Relaxed structures from a DFT study of these cases:
- interstitial O in Pt2Al3 (P-3m1)
- interstitial O next to a vacancy of Al in Pt2Al3 (P-3m1)
- off-center O on Pt's site in Pt2Al3 (P-3m1)
- O at a vacancy of Pt near Pt on Al's site in Pt2Al3 (P-3m1)

They can include metastable forms and reference structures, such as a clean host or a free molecule. Learned potentials proposed many of the starting structures, and made any amorphous part.

A periodic cell (Al107OPt72), relaxed in r2SCAN:
180
Lattice="12.6334 7.2939 -5.194 0 -14.5878 -5.194 -12.6334 7.2939 -5.194" pbc="T T T"
Al 0 0.007 -15.452
O 0 0.934 -13.752
Al 0 -2.455 -13.744
Al -4.225 -2.449 -13.746
Al 4.225 -2.449 -13.746
Al 0 4.878 -13.721
Al -1.87 1.145 -13.638
Al 1.87 1.145 -13.638
Al -2.138 -1.253 -12.214
Al 2.138 -1.253 -12.214
Pt -6.313 1.213 -11.252
Pt 6.313 1.213 -11.252
Pt -10.53 -6.089 -11.219
Pt 10.53 -6.089 -11.219
Pt -4.227 -2.449 -11.244
Pt 0 -2.426 -11.247
Pt 4.227 -2.449 -11.244
Pt -2.202 1.155 -11.197
Pt 2.202 1.155 -11.197
Pt -4.196 4.851 -11.248
Pt 0 4.939 -11.245
Pt 4.196 4.851 -11.248
Pt 0 12.157 -11.241
Al 0 0.051 -10.524
Al -2.052 3.606 -10.524
Al 2.052 3.606 -10.524
Al -8.433 -7.295 -10.368
Al 8.433 -7.295 -10.368
Al -6.343 -3.66 -10.373
Al 6.343 -3.66 -10.373
Al -2.108 -3.649 -10.379
Al 2.108 -3.649 -10.379
Al -4.228 -0.017 -10.362
Al 4.228 -0.017 -10.362
Al -6.308 3.645 -10.387
Al 6.308 3.645 -10.387
Al -4.208 7.284 -10.389
Al 0 7.286 -10.386
Al 4.208 7.284 -10.389
Al -2.109 10.93 -10.385
Al 2.109 10.93 -10.385
Pt 0 2.423 -9.552
Pt -8.437 -4.861 -9.514
Pt -4.222 -4.866 -9.524
Pt 0 -4.863 -9.528
Pt 4.222 -4.866 -9.524
Pt 8.437 -4.861 -9.514
Pt -6.327 -1.224 -9.521
Pt -2.099 -1.235 -9.507
Pt 2.099 -1.235 -9.507
Pt 6.327 -1.224 -9.521
Pt -4.22 2.441 -9.511
Pt 4.22 2.441 -9.511
Pt -2.117 6.069 -9.52
Pt 2.117 6.069 -9.52
Pt 0 9.71 -9.519
Al -4.21 -9.724 -8.558
Al 0 -9.703 -8.577
Al 4.21 -9.724 -8.558
Al -6.332 -6.075 -8.553
Al -2.11 -6.071 -8.561
Al 2.11 -6.071 -8.561
Al 6.332 -6.075 -8.553
Al -4.207 -2.432 -8.553
Al 0 -2.42 -8.551
Al 4.207 -2.432 -8.553
Al -10.53 1.226 -8.555
Al -6.312 1.219 -8.555
Al -2.093 1.22 -8.559
Al 2.093 1.22 -8.559
Al 6.312 1.219 -8.555
Al 10.53 1.226 -8.555
Al 0 4.84 -8.577
Al -8.42 4.865 -8.554
Al -4.204 4.852 -8.557
Al 4.204 4.852 -8.557
Al 8.42 4.865 -8.554
Al -6.324 8.504 -8.554
Al -2.109 8.494 -8.557
Al 2.109 8.494 -8.557
Al 6.324 8.504 -8.554
Al -8.429 -2.435 -8.55
Al 8.429 -2.435 -8.55
Al 0 2.432 -7.056
Al -6.321 -8.509 -7.029
Al -2.093 -8.48 -7.041
Al 2.093 -8.48 -7.041
Al 6.321 -8.509 -7.029
Al -8.455 -4.885 -7.036
Al -4.223 -4.861 -7.03
Al 0 -4.851 -7.03
Al 4.223 -4.861 -7.03
Al 8.455 -4.885 -7.036
Al -10.533 -1.21 -7.034
Al -6.327 -1.222 -7.026
Al -2.106 -1.213 -7.021
Al 2.106 -1.213 -7.021
Al 6.327 -1.222 -7.026
Al 10.533 -1.21 -7.034
Al -8.417 2.43 -7.028
Al -4.209 2.43 -7.026
Al 4.209 2.43 -7.026
Al 8.417 2.43 -7.028
Al -6.316 6.068 -7.03
Al -2.102 6.072 -7.034
Al 2.102 6.072 -7.034
Al 6.316 6.068 -7.03
Al -4.219 9.716 -7.025
Al 0 9.72 -7.025
Al 4.219 9.716 -7.025
Pt -4.214 -9.708 -6.07
Pt 0 -9.65 -6.11
Pt 4.214 -9.708 -6.07
Pt -2.112 -6.053 -6.064
Pt 2.112 -6.053 -6.064
Pt -4.216 -2.431 -6.056
Pt 4.216 -2.431 -6.056
Pt -10.525 1.218 -6.058
Pt -6.317 1.21 -6.058
Pt -2.102 1.218 -6.057
Pt 2.102 1.218 -6.057
Pt 6.317 1.21 -6.058
Pt 10.525 1.218 -6.058
Pt -8.411 4.852 -6.065
Pt -4.21 4.862 -6.057
Pt 0 4.859 -6.069
Pt 4.21 4.862 -6.057
Pt 8.411 4.852 -6.065
Pt -6.326 8.5 -6.06
Pt -2.11 8.511 -6.061
Pt 2.11 8.511 -6.061
Pt 6.326 8.5 -6.06
Pt 0 -2.426 -6.046
Al -2.153 -10.898 -5.207
Al 2.153 -10.898 -5.207
Al -4.216 -7.282 -5.196
Al 0 -7.28 -5.217
Al 4.216 -7.282 -5.196
Al -2.107 -3.636 -5.19
Al 2.107 -3.636 -5.19
Al -4.209 0 -5.2
Al 0 0.003 -5.191
Al 4.209 0 -5.2
Al -6.315 3.643 -5.202
Al -2.105 3.648 -5.194
Al 2.105 3.648 -5.194
Al 6.315 3.643 -5.202
Al -4.218 7.296 -5.196
Al 0 7.295 -5.201
Al 4.218 7.296 -5.196
Pt 0 -11.88 -4.59
Pt -2.118 -8.479 -4.337
Pt 2.118 -8.479 -4.337
Pt -4.211 -4.858 -4.331
Pt 0 -4.855 -4.326
Pt 4.211 -4.858 -4.331
Pt -6.317 -1.216 -4.333
Pt -2.108 -1.21 -4.321
Pt 2.108 -1.21 -4.321
Pt 6.317 -1.216 -4.333
Pt -8.416 2.418 -4.327
Pt -4.211 2.432 -4.327
Pt 0 2.433 -4.342
Pt 4.211 2.432 -4.327
Pt 8.416 2.418 -4.327
Pt -10.489 6.033 -4.337
Pt 10.489 6.033 -4.337
Pt -6.318 6.077 -4.33
Pt -2.113 6.085 -4.345
Pt 2.113 6.085 -4.345
Pt 6.318 6.077 -4.33
Al 0 -2.425 -3.348
Al -2.113 1.217 -3.35
Al 2.113 1.217 -3.35
Al 0 2.402 -1.877
Al 0 -4.855 -1.827
Al -2.103 -1.206 -1.818
Al 2.103 -1.206 -1.818
Al -4.208 2.432 -1.825
Al 4.208 2.432 -1.825

A periodic cell (Al108OPt71), relaxed in r2SCAN:
180
Lattice="12.6334 7.2939 -5.194 0 -14.5878 -5.194 -12.6334 7.2939 -5.194" pbc="T T T"
Pt -2.05 -1.136 -14.704
Al -4.171 -2.401 -13.754
Al -0.009 -2.421 -13.751
Al 4.202 -2.426 -13.758
Al 2.319 1.093 -13.751
Al -1.967 1.476 -13.771
Al -0.156 4.613 -13.771
O -0.535 2.74 -13.698
Al 2.092 -1.254 -12.213
Al -2.094 -1.156 -12.23
Al -0.005 2.434 -12.023
Pt -2.104 -6.073 -11.252
Pt 2.108 -6.075 -11.253
Pt -8.412 -2.439 -11.259
Pt -4.207 -2.421 -11.257
Pt 4.211 -2.433 -11.254
Pt 2.086 1.227 -11.305
Pt -4.21 4.862 -11.252
Pt 2.099 8.5 -11.257
Pt -10.534 -6.075 -11.202
Pt 6.316 -6.073 -11.249
Pt 10.517 -6.076 -11.24
Pt -0.004 -2.429 -11.248
Pt -2.116 1.21 -11.23
Pt 0 4.874 -11.23
Pt 4.208 4.865 -11.248
Al -4.207 -7.293 -10.387
Al 0.002 -7.289 -10.39
Al 4.213 -7.292 -10.381
Al 8.429 -7.285 -10.359
Al -6.311 -3.645 -10.388
Al -2.107 -3.642 -10.394
Al 2.105 -3.646 -10.379
Al 6.324 -3.65 -10.376
Al -8.453 -0.027 -10.371
Al -4.222 -0.002 -10.375
Al -0.005 -0.003 -10.369
Al 4.209 0.001 -10.387
Al 8.428 -0.005 -10.376
Al 6.315 3.647 -10.379
Al -2.114 3.652 -10.358
Al 2.106 3.653 -10.369
Al -0.003 7.304 -10.375
Al 2.107 10.935 -10.388
Al -2.098 10.981 -10.371
Pt -8.428 -4.85 -9.525
Pt -4.213 -4.862 -9.527
Pt 0.002 -4.859 -9.521
Pt 4.211 -4.86 -9.521
Pt 8.466 -4.84 -9.528
Pt -10.569 -1.304 -9.51
Pt 10.53 -1.265 -9.528
Pt -6.325 -1.215 -9.527
Pt -2.108 -1.218 -9.52
Pt 2.105 -1.202 -9.53
Pt 6.317 -1.216 -9.529
Pt -4.216 2.431 -9.519
Pt 0.002 2.43 -9.461
Pt 4.199 2.425 -9.53
Pt 8.42 2.43 -9.521
Pt -2.108 6.083 -9.519
Pt 2.106 6.082 -9.52
Pt 6.314 6.075 -9.521
Pt -0.005 9.733 -9.527
Pt 2.092 13.371 -9.525
Al -4.215 -9.723 -8.565
Al 4.215 -9.722 -8.558
Al -6.325 -6.073 -8.564
Al -2.105 -6.068 -8.559
Al 2.105 -6.078 -8.556
Al 6.337 -6.063 -8.56
Al -8.436 -2.429 -8.557
Al -4.215 -2.432 -8.556
Al -0.003 -2.432 -8.552
Al 4.212 -2.43 -8.555
Al 8.432 -2.437 -8.557
Al -10.534 1.165 -8.56
Al -6.322 1.213 -8.555
Al 6.316 1.214 -8.555
Al 10.525 1.19 -8.56
Al -8.415 4.849 -8.565
Al -4.212 4.863 -8.555
Al 4.21 4.866 -8.552
Al 8.421 4.863 -8.556
Al -6.302 8.51 -8.565
Al -2.106 8.516 -8.555
Al 2.104 8.513 -8.556
Al 6.308 8.504 -8.559
Al 0.001 -9.734 -8.547
Al -2.111 1.21 -8.538
Al 2.106 1.215 -8.547
Al 0.002 4.87 -8.538
Al -6.333 -8.5 -7.04
Al -2.111 -8.473 -7.04
Al 2.11 -8.494 -7.029
Al 6.323 -8.505 -7.035
Al -4.216 -4.863 -7.028
Al -0.003 -4.867 -7.024
Al 4.213 -4.871 -7.026
Al 8.433 -4.872 -7.027
Al -8.396 -4.831 -7.019
Al -10.574 -1.255 -7.036
Al -6.321 -1.219 -7.029
Al -2.105 -1.221 -7.023
Al 2.106 -1.217 -7.026
Al 6.319 -1.217 -7.03
Al 10.541 -1.22 -7.027
Al -8.433 2.415 -7.034
Al -4.214 2.43 -7.023
Al 0.003 2.43 -6.982
Al 4.212 2.431 -7.026
Al 8.431 2.434 -7.026
Al -6.309 6.074 -7.035
Al -2.106 6.082 -7.023
Al 2.111 6.08 -7.023
Al 6.319 6.083 -7.024
Al -4.203 9.743 -7.034
Al 0.001 9.73 -7.029
Al 4.209 9.73 -7.028
Pt -4.238 -9.71 -6.08
Pt -6.315 -6.077 -6.06
Pt -2.111 -6.08 -6.055
Pt 2.101 -6.087 -6.054
Pt 6.313 -6.082 -6.062
Pt -4.213 -2.434 -6.059
Pt 0.003 -2.436 -6.056
Pt 4.209 -2.437 -6.059
Pt -6.32 1.211 -6.058
Pt 6.32 1.22 -6.059
Pt 10.53 1.22 -6.062
Pt -12.621 4.857 -6.065
Pt -8.416 4.85 -6.069
Pt -4.211 4.863 -6.058
Pt 4.217 4.862 -6.056
Pt 8.428 4.871 -6.054
Pt -6.303 8.51 -6.069
Pt -0.007 -9.717 -6.046
Pt -2.108 1.213 -6.044
Pt 2.112 1.212 -6.046
Pt 0.002 4.866 -6.044
Al -2.12 -10.933 -5.464
Al 2.088 -10.957 -5.369
Al -8.4 7.281 -5.259
Al -0.004 -7.304 -5.165
Al 2.106 -3.653 -5.181
Al 6.315 -3.652 -5.197
Al -2.106 -3.649 -5.187
Al -8.428 -0.001 -5.2
Al -4.215 -0.004 -5.196
Al 0.002 -0.001 -5.182
Al 4.216 -0.003 -5.194
Al 8.426 0.004 -5.197
Al -6.315 3.643 -5.193
Al -2.103 3.645 -5.181
Al 2.108 3.646 -5.182
Al 6.322 3.649 -5.181
Pt 0 -4.872 -4.336
Pt 4.205 -4.881 -4.334
Pt -2.106 -1.219 -4.332
Pt 2.109 -1.217 -4.33
Pt 6.32 -1.218 -4.334
Pt -8.424 2.433 -4.333
Pt -4.215 2.428 -4.335
Pt 0.006 2.428 -4.298
Pt 4.214 2.429 -4.33
Pt 8.435 2.446 -4.334
Pt -6.32 6.08 -4.341
Pt -2.105 6.083 -4.335
Pt 2.109 6.08 -4.332
Pt 6.325 6.083 -4.336
Al -0.001 -2.436 -3.364
Al -2.097 1.219 -3.353
Al 2.102 1.218 -3.339
Al -0.001 -4.87 -1.841
Al -2.117 -1.228 -1.835
Al 2.124 -1.231 -1.84
Al -4.245 2.418 -1.846
Al -0.001 2.432 -1.756
Al 4.234 2.423 -1.84
Al 0.006 0.024 -0.175

A periodic cell (Al108OPt71), relaxed in r2SCAN:
180
Lattice="12.6334 7.2939 -5.194 0 -14.5878 -5.194 -12.6334 7.2939 -5.194" pbc="T T T"
Pt 2.065 -1.169 -14.701
Al -4.206 -2.417 -13.755
Al 0.005 -2.429 -13.753
Al 4.188 -2.419 -13.755
Al -2.289 1.109 -13.772
O 0.853 2.522 -13.822
Al 2.16 1.19 -13.696
Al -0.033 5.183 -13.712
Al -2.09 -1.246 -12.22
Al 2.101 -1.221 -12.205
Al 0.122 2.495 -12.178
Pt 2.103 -6.08 -11.25
Pt -4.217 -2.424 -11.254
Pt 4.211 -2.434 -11.255
Pt 8.418 -2.427 -11.252
Pt -6.313 1.204 -11.253
Pt -2.025 1.26 -11.348
Pt -0.004 4.873 -11.276
Pt -6.315 -6.07 -11.249
Pt 10.547 -6.071 -11.201
Pt 0.004 -2.437 -11.25
Pt 2.145 1.187 -11.186
Al -4.216 -7.289 -10.385
Al -0.004 -7.293 -10.385
Al 4.205 -7.298 -10.381
Al 2.108 -3.654 -10.376
Al -6.336 -3.645 -10.389
Al -2.111 -3.645 -10.386
Al 6.315 -3.649 -10.391
Al -8.429 -0.017 -10.385
Al -4.181 0.015 -10.416
Al 0.018 0.001 -10.402
Al 4.229 -0.011 -10.364
Al -6.321 3.638 -10.382
Al 2.12 3.649 -10.364
Al -2.098 3.656 -10.395
Al -4.215 7.3 -10.366
Al 0.001 7.302 -10.383
Al 4.215 7.298 -10.382
Al -2.108 10.944 -10.383
Al 2.102 10.958 -10.379
Al -10.885 -3.869 -10.024
Pt -4.216 -4.852 -9.525
Pt -0.005 -4.861 -9.525
Pt 4.216 -4.87 -9.525
Pt -8.485 -4.849 -9.542
Pt 8.429 -4.846 -9.528
Pt -10.535 -1.279 -9.53
Pt -6.298 -1.207 -9.518
Pt -2.095 -1.193 -9.543
Pt 2.112 -1.234 -9.508
Pt 6.316 -1.217 -9.525
Pt 10.503 -1.225 -9.514
Pt -8.421 2.42 -9.525
Pt -4.189 2.427 -9.543
Pt 0.006 2.44 -9.508
Pt 4.228 2.436 -9.51
Pt -6.317 6.073 -9.519
Pt -2.1 6.08 -9.525
Pt 2.104 6.078 -9.525
Pt 0.002 9.725 -9.528
Pt -2.087 13.372 -9.531
Al -4.215 -9.723 -8.556
Al 4.204 -9.729 -8.551
Al -6.343 -6.062 -8.568
Al -2.113 -6.071 -8.561
Al 2.103 -6.091 -8.553
Al 6.33 -6.082 -8.56
Al -8.418 -2.444 -8.57
Al -4.205 -2.421 -8.56
Al 0.004 -2.428 -8.556
Al 4.214 -2.444 -8.551
Al 8.411 -2.431 -8.557
Al -10.533 1.186 -8.568
Al -6.309 1.213 -8.559
Al -2.093 1.223 -8.571
Al 6.325 1.215 -8.552
Al 10.529 1.21 -8.562
Al -8.418 4.853 -8.557
Al -4.207 4.863 -8.554
Al -0.001 4.864 -8.552
Al 4.213 4.862 -8.553
Al 8.419 4.863 -8.563
Al -6.327 8.514 -8.551
Al -2.106 8.515 -8.555
Al 2.104 8.512 -8.555
Al 6.313 8.511 -8.562
Al -0.007 -9.735 -8.531
Al 2.111 1.211 -8.536
Al -6.326 -8.504 -7.034
Al -2.112 -8.497 -7.029
Al 2.108 -8.546 -7.016
Al 6.292 -8.525 -7.023
Al -8.417 -4.86 -7.022
Al -4.222 -4.855 -7.033
Al 0.001 -4.855 -7.032
Al 4.22 -4.873 -7.028
Al 8.403 -4.837 -7.024
Al -10.481 -1.213 -7.016
Al -6.314 -1.214 -7.028
Al -2.102 -1.205 -7.035
Al 2.107 -1.224 -7.02
Al 6.312 -1.214 -7.026
Al 10.464 -1.194 -7.005
Al -8.427 2.424 -7.03
Al -4.202 2.43 -7.034
Al 0 2.434 -7.01
Al 4.216 2.433 -7.019
Al 8.423 2.426 -7.03
Al -6.317 6.083 -7.026
Al -2.108 6.08 -7.025
Al 2.104 6.079 -7.024
Al 6.307 6.075 -7.032
Al -4.215 9.735 -7.028
Al 0.001 9.724 -7.029
Al 4.204 9.73 -7.031
Pt 4.207 -9.724 -6.06
Pt -6.319 -6.075 -6.065
Pt -2.112 -6.071 -6.066
Pt 2.111 -6.084 -6.058
Pt -8.415 -2.434 -6.06
Pt -4.204 -2.425 -6.061
Pt -0.004 -2.434 -6.06
Pt 4.213 -2.439 -6.056
Pt 8.413 -2.429 -6.052
Pt -10.526 1.216 -6.063
Pt -6.312 1.223 -6.062
Pt -2.104 1.218 -6.06
Pt 6.319 1.213 -6.055
Pt 10.525 1.223 -6.057
Pt -8.427 4.859 -6.055
Pt -4.214 4.863 -6.059
Pt -0.002 4.865 -6.052
Pt 4.209 4.866 -6.055
Pt 8.414 4.857 -6.068
Pt -10.495 8.478 -6.087
Pt -2.111 8.51 -6.06
Pt 6.308 8.506 -6.066
Pt -0.01 -9.731 -6.01
Pt 2.105 1.214 -6.049
Al -2.084 -10.95 -5.341
Al -0.002 -7.274 -5.282
Al -4.217 -7.29 -5.201
Al 2.107 -3.655 -5.189
Al -6.31 -3.645 -5.191
Al -2.106 -3.642 -5.191
Al -4.209 0.004 -5.195
Al 0 0.003 -5.186
Al 4.213 -0.005 -5.193
Al -6.317 3.648 -5.189
Al -2.105 3.648 -5.185
Al 2.101 3.646 -5.191
Al 6.313 3.646 -5.186
Al -8.416 7.292 -5.21
Al 8.405 7.284 -5.249
Pt -4.207 -4.863 -4.335
Pt -0.003 -4.867 -4.337
Pt -6.318 -1.213 -4.334
Pt -2.104 -1.209 -4.33
Pt 2.106 -1.225 -4.339
Pt -8.427 2.433 -4.332
Pt -4.208 2.432 -4.33
Pt -0.004 2.436 -4.303
Pt 4.21 2.431 -4.335
Pt 8.42 2.439 -4.33
Pt -6.323 6.079 -4.335
Pt -2.11 6.08 -4.331
Pt 2.097 6.073 -4.326
Pt 6.314 6.078 -4.331
Al 0 -2.436 -3.365
Al 2.096 1.217 -3.368
Al -2.091 1.227 -3.338
Al 0.004 -4.873 -1.842
Al -2.119 -1.227 -1.84
Al 2.12 -1.239 -1.843
Al -4.223 2.428 -1.836
Al 0.037 2.442 -1.758
Al 4.191 2.452 -1.829
Pt -0.003 -2.443 -0.87
Al 0.012 0.019 -0.189

A periodic cell (Al107OPt72), relaxed in r2SCAN:
180
Lattice="12.6334 7.2939 -5.194 0 -14.5878 -5.194 -12.6334 7.2939 -5.194" pbc="T T T"
Pt -2.089 -1.229 -14.704
Al 2.008 1.16 -13.887
Al -4.176 -2.413 -13.753
Al 0.003 -2.411 -13.753
Al -2.072 1.194 -13.761
Al 4.196 -2.46 -13.738
Al -0.036 4.861 -13.741
Al -2.093 -1.212 -12.217
Al 2.112 -1.223 -12.227
Al 0.001 2.434 -12.232
Pt -4.212 -2.434 -11.251
Pt 2.091 1.204 -11.296
Pt 6.316 1.218 -11.25
Pt -2.11 8.492 -11.25
Pt -2.123 -6.084 -11.242
Pt 2.105 -6.084 -11.243
Pt 6.317 -6.078 -11.249
Pt 10.464 -6.028 -11.238
Pt 0 -2.439 -11.245
Pt 4.219 -2.442 -11.236
Pt 8.415 -2.419 -11.247
Pt -6.317 1.219 -11.247
Pt -2.107 1.213 -11.248
Pt -4.215 4.861 -11.248
Pt -0.004 4.868 -11.239
Pt 4.217 4.859 -11.247
Pt 2.114 8.492 -11.244
Pt -0.018 12.025 -11.24
Al -0.005 -7.301 -10.379
Al 4.216 -7.298 -10.381
Al -2.109 -3.651 -10.398
Al 2.105 -3.655 -10.385
Al 6.322 -3.651 -10.384
Al -6.327 -3.648 -10.402
Al -4.21 -0.001 -10.392
Al 0 -0.004 -10.391
Al 4.204 -0.001 -10.401
Al -2.11 3.646 -10.385
Al 2.104 3.637 -10.402
Al -4.216 7.295 -10.377
Al -0.002 7.288 -10.376
Al -2.117 10.923 -10.374
Al 2.116 10.903 -10.361
Al -8.444 -7.293 -10.186
Al -10.524 -3.634 -10.134
Pt -6.318 -8.517 -9.514
Pt 6.334 -8.502 -9.519
Pt -8.426 -4.858 -9.529
Pt -4.224 -4.861 -9.527
Pt -0.006 -4.869 -9.518
Pt 4.211 -4.867 -9.514
Pt 8.413 -4.849 -9.51
Pt -10.523 -1.193 -9.504
Pt -6.315 -1.214 -9.523
Pt -2.104 -1.22 -9.519
Pt 2.105 -1.224 -9.531
Pt 6.313 -1.214 -9.519
Pt -4.215 2.431 -9.518
Pt -0.005 2.43 -9.533
Pt 4.215 2.432 -9.543
Pt -2.113 6.073 -9.515
Pt 2.108 6.07 -9.519
Pt -4.214 9.727 -9.516
Pt -0.004 9.691 -9.502
Pt 4.219 9.708 -9.516
Pt 2.145 13.321 -9.51
Al 4.226 -9.725 -8.56
Al -6.303 -6.07 -8.55
Al -2.114 -6.089 -8.554
Al -4.21 -2.427 -8.554
Al 0 -2.436 -8.551
Al 8.418 -2.433 -8.552
Al -6.322 1.219 -8.551
Al -2.11 1.213 -8.554
Al 2.107 1.213 -8.603
Al 6.327 1.215 -8.562
Al 10.527 1.214 -8.555
Al -0.002 4.859 -8.551
Al 4.22 4.869 -8.561
Al -6.361 8.527 -8.552
Al 6.33 8.512 -8.55
Al 0 -9.776 -8.543
Al -4.208 -9.722 -8.547
Al 2.106 -6.089 -8.549
Al 6.325 -6.073 -8.549
Al -8.393 -2.418 -8.542
Al 4.21 -2.432 -8.547
Al -10.522 1.225 -8.544
Al -8.429 4.878 -8.548
Al -4.221 4.866 -8.549
Al 8.455 4.878 -8.547
Al -2.114 8.505 -8.543
Al 2.1 8.498 -8.545
Al 4.224 2.434 -7.054
Al -6.327 -8.509 -7.024
Al -2.077 -8.525 -7.024
Al 2.106 -8.532 -7.026
Al 6.308 -8.516 -7.023
Al -8.461 -4.885 -7.044
Al -4.209 -4.86 -7.025
Al 0.002 -4.867 -7.025
Al 4.208 -4.865 -7.02
Al 8.433 -4.867 -7.026
Al -10.532 -1.226 -7.02
Al -6.305 -1.209 -7.022
Al -2.101 -1.211 -7.02
Al 2.104 -1.213 -7.028
Al 6.321 -1.209 -7.026
Al 10.522 -1.221 -7.023
Al -4.213 2.434 -7.023
Al -0.005 2.428 -7.034
Al 8.435 2.438 -7.028
Al -8.423 2.453 -7.019
Al -6.335 6.091 -7.026
Al -2.113 6.077 -7.02
Al 2.112 6.077 -7.024
Al 6.332 6.086 -7.029
Al -4.252 9.712 -7.022
Al -0.006 9.721 -7.019
Al 4.212 9.717 -7.017
Pt 0.043 -9.76 -6.071
Pt 4.189 -9.738 -6.05
Pt -2.104 -6.081 -6.062
Pt 2.106 -6.086 -6.054
Pt -4.197 -2.426 -6.055
Pt -6.319 1.22 -6.055
Pt -2.104 1.217 -6.053
Pt 2.11 1.217 -6.122
Pt 6.336 1.22 -6.071
Pt -8.435 4.895 -6.075
Pt -4.221 4.872 -6.054
Pt 0 4.857 -6.054
Pt 4.227 4.873 -6.07
Pt 8.437 4.874 -6.068
Pt -6.416 8.508 -6.073
Pt 0.015 -2.424 -6.046
Pt 4.197 -2.422 -6.045
Al -2.108 -10.92 -5.224
Al -4.214 -7.288 -5.202
Al 0.002 -7.326 -5.217
Al 4.212 -7.297 -5.203
Al -6.308 -3.644 -5.196
Al -2.098 -3.644 -5.196
Al 2.105 -3.646 -5.192
Al 6.313 -3.644 -5.193
Al -8.415 -0.011 -5.197
Al -4.2 0.007 -5.178
Al 0.001 0.003 -5.19
Al 4.222 0.008 -5.217
Al -6.335 3.657 -5.207
Al -2.11 3.65 -5.198
Al 2.114 3.655 -5.227
Al 6.352 3.669 -5.215
Al -4.249 7.307 -5.214
Al 8.448 7.306 -5.201
Pt 4.26 2.455 -4.39
Pt -0.022 -12.103 -4.328
Pt -2.108 -8.502 -4.333
Pt -4.204 -4.857 -4.331
Pt 0.001 -4.886 -4.341
Pt 4.209 -4.859 -4.326
Pt -6.303 -1.214 -4.331
Pt -2.088 -1.205 -4.309
Pt 2.104 -1.184 -4.267
Pt 6.312 -1.211 -4.333
Pt -4.216 2.443 -4.336
Pt 0 2.422 -4.325
Pt -2.11 6.073 -4.326
Pt 2.107 6.07 -4.331
Al 2.157 1.242 -3.564
Al -0.02 -2.483 -3.361
Al -2.072 1.263 -3.334
O 2.253 1.928 -1.924
Al -0.002 -4.903 -1.832
Al 1.99 -1.287 -1.774
Al -2.002 -1.147 -1.795
Al 0.383 2.299 -1.759
Al -4.209 2.434 -1.833
Al 4.021 2.478 -1.834
Pt 0.225 0.104 -0.449
